## tetragonal Ca2Pt7HgP3 in I-4m2, #119
DFT-r2SCAN results
bulk modulus K: 161 GPa

## rhombohedral Tb5Se4 in R-3m, #166
r2SCAN+rVV10 results
bulk modulus K: 78 GPa

## orthorhombic Rh2Sn in Pnma, #62
DFT-PBEsol results
bulk modulus K: 207 GPa

## monoclinic Ca5ZnO6 in C2/m, #12
DFT-r2SCAN results
bulk modulus K: 124 GPa

## body-centered cubic tantalum
DFT-r2SCAN results
bulk modulus K: 203 GPa
expt.: bulk modulus 193 GPa

## TaCuGe24Si32P6 in P1
DFT-r2SCAN results
bulk modulus K: 84 GPa

## stannite-type Cu2ZnGeTe4
r2SCAN+rVV10 results
bulk modulus K: 57 GPa

## orthorhombic V6Mo5Ir in Immm, #71
DFT-r2SCAN results
bulk modulus K: 250 GPa